compound; space group; expt.; theory; result
trirutile Bi₂MgO₆; -; -; r²SCAN; "calculated density 7.81 g/cm3; ΔE vs. competing phases 10 meV/atom; atomization energy per atom 3.98 eV per atom"
KPb₃BiO₅; P4/nmm; -; r2SCAN+rVV10; "calculated density 8.08 g/cm3; ΔE vs. competing phases 127 meV/atom; atomization energy per atom 3.96 eV per atom"
CdGa4Sb4S; R3m; -; r2SCAN+rVV10; "calculated density 5.44 g/cm3; ΔE vs. competing phases 8 meV/atom; atomization energy per atom 3.09 eV per atom"
CaRe₄Al₈; I4/mmm; -; r²SCAN; "calculated density 7.84 g/cm3; ΔE vs. competing phases 40 meV/atom; atomization energy per atom 5.02 eV per atom; electronic DOS g(EF) 0.42 per eV per atom"
demicheleite-(Cl) (BiSCl); -; density = 6.04 g/cm³ (298 K, X-ray); r2SCAN+rVV10; "calculated density 5.95 g/cm3; ΔE vs. competing phases -36 meV/atom; atomization energy per atom 3.14 eV per atom"
BeBO2F; P21; -; r²SCAN; "calculated density 2.75 g/cm3; ΔE vs. competing phases 31 meV/atom; atomization energy per atom 6.23 eV per atom"
Ag₂PdO₂; Immm; -; r²SCAN; "calculated density 8.63 g/cm3; ΔE vs. competing phases 33 meV/atom; atomization energy per atom 3.42 eV per atom"
PI₃·H₂O; Cm; -; optB86b-vdW; calculated density 3.92 g/cm3
Cs₂P₃; Fmmm; -; r2SCAN+rVV10; "calculated density 3.40 g/cm3; ΔE vs. competing phases -60 meV/atom; atomization energy per atom 3.07 eV per atom"
CoRu₂Be₃; P6₃/mmc; -; r²SCAN; "calculated density 8.11 g/cm3; atomization energy per atom 5.03 eV per atom; electronic DOS g(EF) 0.65 per eV per atom"
Bi₂GeO₅; Cmc2₁; -; GGA-PBE; "calculated density 7.77 g/cm3; ΔE vs. competing phases 10 meV/atom; atomization energy per atom 4.45 eV per atom"
FrCs₄AgBi₂; R3̄m; -; r2SCAN+rVV10; "calculated density 5.64 g/cm3; ΔE vs. competing phases -2 meV/atom"
V₂MoI₆; P3̄1m; -; r2SCAN+U+rVV10; calculated density 5.43 g/cm3
RbTlH₂; Cmcm; -; r²SCAN; "calculated density 4.97 g/cm3; ΔE vs. competing phases 49 meV/atom; atomization energy per atom 1.96 eV per atom"
CdAl₂SiAs₄; I4̄2m; -; r2SCAN+rVV10; "calculated density 4.43 g/cm3; atomization energy per atom 3.63 eV per atom"
Sm2Rh4InPb; P4/mmm; -; GGA-PBE; "calculated density 11.07 g/cm3; ΔE vs. competing phases 34 meV/atom; electronic DOS g(EF) 0.37 per eV per atom"